Computed values

Q: What does r²SCAN give for an In atom (bonded to 6 O at 2.09 to 2.54 Å) (the higher in coupling of 2 such) in amorphous In2O3 (defect-free, quenched sample 5) (remark: such values missed their lab check, which had only other elements; a learned potential made the glass)?
A: The C_Q(¹¹⁵In) is 282 MHz and the quadrupole asymmetry parameter η is 0.60.

Task: estimate the HSE06 on r²SCAN geometries result for an In atom (bonded to 5 O; 3.99 Å from the defect) at interstitial H (charge -1; as H on metal; nearest metals Zn at 1.6 Å, Zn at 2.2 Å, Zn at 2.7 Å, In at 2.8 Å and Zn at 3.0 Å) in amorphous In-Zn-O with In:Zn = 2:1 (remark: such values missed their lab check, which had only other elements; a learned potential made the glass; usually not the lowest form at this charge; includes a lasting rearrangement of the glass).
Answer: C_Q(¹¹⁵In) -89 MHz

Task: estimate the r²SCAN result for an In atom (bonded to 6 O; 3.12 Å from the defect) at an O vacancy holding one H (charge +1; as H on metal; the missing O was bonded to 2 In, 1 Ga and 1 Zn; nearest metals Ga at 1.9 Å, Zn at 2.1 Å, In at 2.3 Å, In at 2.7 Å and In at 3.2 Å) in a-InGaZnO (In:Ga:Zn = 3:2:1) (remark: such values missed their lab check, which had only other elements; a learned potential made the glass; the sign means little, as η is near 1).
Answer: C_Q(¹¹⁵In) 274 MHz and quadrupole asymmetry parameter η 0.97

Q: What does r²SCAN give for an In atom (bonded to 4 O; to 5 O without the defect; 2.27 Å from the defect) at an O vacancy with one H 4.2 Å away (charge -1; as H on metal; the missing O was bonded to 1 In and 2 Ga; the metals nearest to the vacant site are Zn at 1.7 Å, In at 1.8 Å, In at 2.3 Å, In at 2.4 Å and Ga at 3.5 Å) in a-InGaZnO (In:Ga:Zn = 4:1:1) (remark: such values missed their lab check, which had only other elements; a learned potential made the glass; metals trap two of the electrons, and in HSE06 such forms are almost never as stable as charge +1)?
A: The C_Q(¹¹⁵In) is 276 MHz and the quadrupole asymmetry parameter η is 0.49.

Task: estimate the r²SCAN result for an In atom (bonded to 5 O at 2.10 to 2.23 Å) in amorphous In-Ga oxide (In:Ga = 3:1) (defect-free, quenched sample 7) (remark: such values missed their lab check, which had only other elements; a learned potential made the glass).
Answer: C_Q(¹¹⁵In) 185 MHz and quadrupole asymmetry parameter η 0.70

Task: estimate the r²SCAN result for an In atom (neighbours O at 2.19, 2.20, 2.20, 2.29 and 2.63 Å; H at 1.76 Å; nearest metal Zn at 3.03 Å; 1.76 Å from the defect) at an O vacancy holding two H (charge 0; as two H on metals; the missing O was bonded to 2 In and 2 Zn; nearest metals In at 2.0 Å, Zn at 2.0 Å, Zn at 2.2 Å, In at 2.7 Å and Ga at 3.3 Å) in amorphous InGaZnO4 (cooled at 3 K/ps) (remark: such values missed their lab check, which had only other elements; a learned potential made the glass).
Answer: C_Q(¹¹⁵In) -330 MHz and quadrupole asymmetry parameter η 0.39

Task: estimate the HSE06 on r²SCAN geometries result for an In atom (bonded to 6 O; 3.63 Å from the defect) at an O vacancy holding one H (charge +1; as H on metal; the missing O was bonded to 3 In; nearest metals In at 2.1 Å, In at 2.3 Å, In at 2.4 Å, Zn at 3.1 Å and In at 3.8 Å) in amorphous In-Zn-O with In:Zn = 5:1 (remark: such values missed their lab check, which had only other elements; a learned potential made the glass).
Answer: C_Q(¹¹⁵In) 333 MHz

Task: estimate the LAK on r²SCAN geometries result for an In atom (bonded to 6 O; 2.62 Å from the defect) at an O vacancy (charge 0; the missing O was bonded to 2 In, 1 Ga and 1 Zn; nearest metals Zn at 1.6 Å, Ga at 1.7 Å, In at 2.4 Å, In at 2.6 Å and In at 3.5 Å) in amorphous In-Ga-Zn oxide (In:Ga:Zn = 2:3:1) (remark: such values missed their lab check, which had only other elements; a learned potential made the glass).
Answer: C_Q(¹¹⁵In) 174 MHz